First-principles data

According to revTPSS, Au3 In2 Sb5 in R3m, rhombohedral has a theoretical Eg of 0.0 eV.

According to PBEsol, an isolated sheet of Sb₂S₃ (antimony trisulfide) (in-plane uniaxial ε = +2%, ⊥ shortest lattice translation) has a theoretical Eg of 1.2 eV.

According to r2SCAN, Al1 N2 Y1 in P3m1, trigonal ((0001) biaxial strain, ε = -0.8%) has a theoretical Eg of 2.4 eV.

At the SCAN level, ordered Ba₀.₅Sr₀.₅HfO₃ in P4/mmm, tetragonal (shear strain of +3.6% between the [110] and [001] directions) shows a theoretical Eg of 4.0 eV.